DFT results

trigonal ordered Ta0.5Nb0.5N in P-3m1, #164 by SevenNet-0 (machine-learned potential) => formation energy -1.02 eV per atom
rhombohedral CsLuS2 in R-3m, #166 by DFT (r2SCAN) => conduction-band effective mass 0.44 m0